Simulation summary

compound; space group; system; theory; remark; result
CHC adsorbed on Hf/N-terminated HfN(100); -; 1.03 nm² cell; r²SCAN+rVV10//rev-vdW-DF2; "not checked against measurements; the surface itself rearranges; at best metastable in rev-vdW-DF2; the program warned about an electronic state"; mean formation energy per adsorbate (11.7 per nm², against CH4(g) and H2(g)) 4.12 eV
free-standing (010) slab of polar orthorhombic (Pca21) Hf₀.₅Zr₀.₅O₂ with 6 cation layers; -; polar axis c, Hf and Zr in alternate planes, with 1 H2O taken up on each face per 27 Å² cell; r²SCAN+rVV10; not checked against measurements; "effective coordination number in cation layer 1 (counted from the surface, mean of both faces) 6.1; effective coordination number in cation layer 2 (counted from the surface, mean of both faces) 6.8; effective coordination number in cation layer 3 (counted from the surface, mean of both faces) 6.8"
β-Si₃N₄; -; hydrogen diffusing interstitially, path: the lowest for long-range travel along one line, charge +1; PBEsol; not checked against measurements; "migration barrier 1.05 eV; migration volume (positive if pressure raises the barrier) -0.8 Å³; slope of the migration barrier with tensile biaxial strain in the (001) plane 2 meV/%; slope of the migration barrier with tensile strain under uniaxial stress along [100] (minimum over orientations) -34 meV/%; slope of the migration barrier with tensile strain under uniaxial stress along [100] (maximum over orientations) 29 meV/%"
monoclinic HfO2; P21/c; Si on Hf's site next to interstitial F, charge -1, C1 symmetry, local vibrational mode: the highest of 4, shared by the defect's Si and F; r2SCAN; -; "share of the mode's kinetic energy (on the defect's Si) 0.46; share of the mode's kinetic energy (on the defect's F) 0.37; share of the mode's kinetic energy (on an O 1.60 Å from the defect's Si) 0.13"
Ir; Fm-3m; (11 -1 1) facet, unreconstructed, vicinal to (100); RPBE on rescaled PBEsol geometries; not checked against measurements; work function 5.30 eV
zinc-blende SiGe; F-43m; B on Si's site next to a vacancy of Si, an ordered alloy, charge -1, spin 1, about Cs symmetry, nucleus: Si with 4 Ge at 2.40 to 2.42 Å, 4.44 Å from the atom with the most spin, mean of 2 alike; DD-PBE0 on HSE06 geometries; -; net spin on the atom (in its Voronoi cell) 0.057 electrons
Nb; Im-3m; free-standing 0.23 nm thick (110) film, 1 atomic layer, 300 K, current along [001]; PBEsol on rescaled r²SCAN geometries; not checked against measurements; "ballistic conductance per width (Fermi level shifted by -0.2 eV) 7.46 G₀/nm; ballistic conductance per width (Fermi level shifted by -0.1 eV) 7.71 G₀/nm; ballistic conductance per width (Fermi level shifted by +0.1 eV) 8.68 G₀/nm; ballistic conductance per width (Fermi level shifted by +0.2 eV) 8.78 G₀/nm"
rutile SnO₂; -; point defect Fe(Sn), charge 0, spin 2, about D2h symmetry; r²SCAN on HSE06 geometries; -; "net spin on all the Fe atoms 3.54 electrons; net spin on all the O atoms 0.42 electrons; net spin on all the Sn atoms 0.04 electrons"
decomposition of chemisorbed or physisorbed Ti(NH₃)I₄ to surface-bound Ti(NH₃)I₃ and I on N/Ti-terminated TiN(100); -; -; harmonic transition-state theory on RPBE//rev-vdW-DF2; -; "log10 of the forward rate constant in s⁻¹ (200 °C) 7.6; log10 of the forward rate constant in s⁻¹ (300 °C) 8.5; log10 of the forward rate constant in s⁻¹ (400 °C) 9.0; log10 of the backward rate constant in s⁻¹ (300 °C, per site at unit coverages) 9.3"
gas-phase dissociative ionization e⁻ + AsH2(iPr) → AsH(iPr) + H⁺ + 2 e⁻; -; -; PBE0-D3(BJ)//ωB97X-D3(BJ); not checked against measurements; thermochemical threshold energy at 0 K 16.63 eV
a-In-Ga-O (cation ratio In:Ga = 1:2); -; "In atom (with a share of the trapped electrons; neighbours O at 2.02, 2.08 and 2.51 Å; nearest metal In at 2.72 Å; 2.62 Å from the defect) at an O vacancy holding one H (charge -1; as H on metal; the missing O was bonded to 2 In and 2 Ga; nearest metals Ga at 1.9 Å, Ga at 2.4 Å, In at 2.5 Å, In at 2.6 Å and In at 2.7 Å)"; HSE06 on r²SCAN geometries; "such values missed their lab check, which had only other elements; a learned potential made the glass; metals trap two of the electrons, and in HSE06 such forms are almost never as stable as charge +1"; "quadrupole coupling C_Q of ¹¹⁵In 517 MHz; field-gradient asymmetry η 0.55"
Si dangling bond backed by two C and one N near the nitrided SiO2/4H-SiC(11-20) interface; -; 0.6 Å into the 4H-SiC from interface 2, total charge 0, reaction: Si• + H2 → Si-H + H; HSE06; "one path at one site in one model; the end was held apart, and is no minimum; this method missed its lab check"; energy of the final state relative to the neutral dangling bond alone and H2 in the gas 0.93 eV
rock salt ZnO; -; stress-free; r²SCAN+rVV10; this method missed its lab check; energy relative to the wurtzite phase 151.7 meV per formula unit
gas-phase reaction MoHF5 → MoF4 + HF; -; -; r²SCAN-D4//PBE0-D3(BJ); not checked against measurements; reaction enthalpy at 298 K 12.2 kJ/mol
reaction AlH₃Cl* + TiCl₃* → TiHCl₃* + AlH₂Cl* on the Al-terminated Al₃Ti(110) surface; -; -; harmonic transition-state theory on RPBE//rev-vdW-DF2; "the saddle is only one stage's, and another may be higher; DFT didn't follow the whole path"; "log10 of the forward rate constant in s⁻¹ (200 °C, per site at unit coverages) 5.0; log10 of the forward rate constant in s⁻¹ (300 °C, per site at unit coverages) 6.3; log10 of the forward rate constant in s⁻¹ (400 °C, per site at unit coverages) 7.2; log10 of the backward rate constant in s⁻¹ (300 °C, per site at unit coverages) 2.7"
freestanding rutile-type GeO₂ (P42/mnm) nanosheet with (110) faces and a thickness of 4 cation layers; -; 2×1 cell, with 4 H2O taken up on each face per 36 Å² cell; r²SCAN+rVV10; not checked against measurements; "spacing between cation layers 1 and 2 (counted from the surface, mean of both faces) 3.117 Å; spacing between cation layers 2 and 3 (counted from the surface, mean of both faces) 3.114 Å"
clean (111) surface of copper; -; "reaction HfCp(NMe2)3 → C11H22HfN3* + H* (by C-H scission; HfCp(NMe2)3 = (cyclopentadienyl)tris(dimethylamido)hafnium) at a full inhibitor layer of CF3COOH (bound by CF3COOH → C2O2F3* + ½ H2; 6.1 per nm²), less one molecule per cell,, 1.48 nm² cell"; optB88-vdW//r²SCAN+rVV10; "not checked against measurements; a product has no bond to the surface, and might desorb; the inhibitors move aside, over an unknown barrier"; reaction energy (from the separated reactants to the adsorbed products) -1.83 eV
cubic rocksalt (B1) Al₀.₆₇Sc₀.₃₃N doped with germanium on 12.5% of the cation sites, charge-balanced by vacancies on 4.17% of the cation sites; -; stress-free, one quasi-random Al24Sc16Ge6N48 cell; HSE06 on r²SCAN+rVV10 geometries; not checked against measurements; "highest filled level relative to the wurtzite phase's (aligned at the anions) 0.01 eV; lowest empty level relative to the wurtzite phase's (aligned at the anions) -0.80 eV"
gas-phase dissociative electron attachment e⁻ + TiH(NHMe)3 → TiH(NHMe)2⁻ + NHMe; -; -; r²SCAN-D4//ωB97X-D3(BJ); not checked against measurements; thermochemical threshold energy at 0 K 3.45 eV
hydroxyl-covered monoclinic ZrO₂(-111) with a bridging OH density of 4.5 × 10¹⁴ cm⁻²; -; "O atom (bonded to H and C, and to Zr of the surface; donating an H bond to O) of intact adsorbed MeOH, coverage 0.75 per nm²"; HSE06 ΔSCF on r²SCAN+rVV10 geometries; "not checked against measurements; a bond of the surface opens"; core-level O 1s binding-energy shift (relative to O bonded to H and C in gaseous MeOH) -1.76 eV
surface reaction COH_ads → CO_ads + H_ads on single-crystal W(110); -; -; harmonic transition-state theory on RPBE//rev-vdW-DF2; -; "log10 of the forward rate constant in s⁻¹ (200 °C) 3.2; log10 of the forward rate constant in s⁻¹ (300 °C) 4.9; log10 of the forward rate constant in s⁻¹ (400 °C) 6.1; log10 of the backward rate constant in s⁻¹ (300 °C, per site at unit coverages) -1.5"
an antiparallel bilayer of InSe in AbbA CbbC stacking; -; sites lettered from the bottom, anions in capitals; optB86b-vdW; not checked against measurements; "interlayer shear mode of rigid layers 14.2 cm-1; interlayer breathing mode of rigid layers 22.1 cm-1"
oxidative attack of aqueous HO₂⁻ on the Ge–H bond of Ge(OH)₃-H; -; 3 further explicit waters, etchant at 1 mol/L, multistep oxidation; DLPNO-CCSD(T)/CBS//B3LYP-D4 plus ωB97M-V/SMD solvation; this method missed its lab check; "Gibbs energy of the reactant complex relative to the separated reactants (25 °C) -2.8 kJ/mol; Gibbs energy of the first transition state relative to the separated reactants (Ge-O forms, 25 °C) 22.9 kJ/mol; Gibbs energy of the intermediate relative to the separated reactants (adduct, 25 °C) 8.1 kJ/mol; Gibbs energy of the second transition state relative to the separated reactants (H-O forms, Ge-H breaks and O-O breaks, 25 °C) 88.6 kJ/mol; Gibbs energy of the product complex relative to the separated reactants (25 °C) -385.8 kJ/mol"
gas-phase dissociation TaF5(PMe3) → TaF4(PMe3) + F; -; -; r²SCAN-D4//ωB97X-D3(BJ); not checked against measurements; bond dissociation energy at 0 K 6.33 eV
Al₂O₃ glass; -; one He atom, at one cell's bottleneck, in a ring of 4 Al and 4 O atoms, centred 1.82 Å from the nearest atom of the undisturbed glass, closest contact He to O 1.96 Å, at the transition state; r²SCAN+rVV10; a learned potential made the glass; "harmonic wavenumber of the guest with the glass held still (highest mode) 860 cm-1; harmonic wavenumber of the guest with the glass held still (2nd highest mode) 740 cm-1"
gas-phase dissociative ionization e⁻ + MoCp(NO) → Mo(NO) + Cp⁺ + 2 e⁻; -; -; ωB97M-V//ωB97X-D3(BJ); "not checked against measurements; a ground state's spin is unsure; spin-contaminated"; thermochemical threshold energy at 0 K 11.95 eV
one extra H2O molecule (intact or dissociated into two OH groups) in amorphous In-Ga-Zn-O (In:Ga:Zn = 3:2:1); -; at a site beside a void where it rests at charge 0 as two hydroxyls, with O bonded to Ga at 1.98 Å, In at 2.23 Å, In at 2.44 Å, and O bonded to Ga at 1.97 Å, In at 2.18 Å, Fermi level at the conduction band minimum, against water vapour; r2SCAN; "a learned potential made the glass; not checked against measurements, and a related check on crystals missed; without dispersion; one site in one model"; formation energy (charge 0) -1.31 eV
the gas-phase ion-pair formation e⁻ + TeO → Te⁺ + O⁻ + e⁻; -; -; r²SCAN-D4//ωB97X-D3(BJ); not checked against measurements; thermochemical threshold energy at 0 K 11.50 eV
wurtzite GaN; P63mc; Mg on Ga's site, charge -1, no free-carrier scattering, averaged over directions; PBEsol (partly with r²SCAN force constants) + T-matrix and Boltzmann transport; "the same calculation in r2SCAN missed its lab check on dopants that give free carriers; the defect's scattering is probably a little low"; "threshold defect concentration (lowering the lattice thermal conductivity at 300 K by 10%) 1.8e+19 cm⁻³; threshold defect concentration (lowering the lattice thermal conductivity at 300 K by 50%) 3.2e+20 cm⁻³"
isolated neutral Sn–I atom pair; -; lowest electronic state found, classical scattering by the repulsive part of the potential, by centre-of-mass energy; scalar-relativistic Hartree-Fock; not checked against measurements; "momentum-transfer cross section (at 100 eV) 5.92 Å²; momentum-transfer cross section (at 300 eV) 3.77 Å²; momentum-transfer cross section (at 1000 eV) 2.14 Å²; momentum-transfer cross section (at 3000 eV) 1.14 Å²"
AlF₂I on the Al/Co-terminated (110) surface of CoAl; -; -; optB88-vdW//rev-vdW-DF2; "the same calculation in rev-vdW-DF2 missed its lab check on binding energies; a pose with a barely broken bond is lower; some starts fell apart, so it may be short-lived"; "harmonic free energy of adsorption at 10 Pa (200 °C) -0.61 eV; harmonic free energy of adsorption at 10 Pa (300 °C) -0.34 eV; harmonic free energy of adsorption at 10 Pa (400 °C) -0.06 eV"
Y adatom on a freestanding h-BN monolayer; -; -; r²SCAN+rVV10 with spin–orbit coupling; such values missed their lab check; "transition level above valence band (+2/+1) -1.11 eV; transition level relative to the vacuum level (+2/+1) -7.15 eV; transition level above valence band (+1/0) 2.11 eV; transition level relative to the vacuum level (+1/0) -3.93 eV"